Computed values

Calculations on Ge1 In4 Pb3 Te4 [Pm] with rVV10 (remark: doubtful: the cell and its end members may not have kept one structure) yield an energy of mixing ΔE_mix (reference states: InGeTe and InPbTe, both in space group R-3m) of 2.958 meV per atom.